Computed values

crystal	space group	case	method	result
C14H16N2S6	P-1, no. 2	at 4 GPa	DD-r²SCANH	theoretical energy band gap 1.77 eV
β-Zn2V2O7	C2/m	-4.5% biaxial strain in the (001) plane, other dimensions held	HSEsol	theoretical direct gap Eg,dir 3.951 eV
CuAg3Au3In5	P3m1, no. 156	-	N12	theoretical energy band gap 0.00 eV
Ge2In2S5	P-3m1, no. 164	-	r²SCAN+rVV10	harmonic mean of the directional hole effective masses 0.636 m₀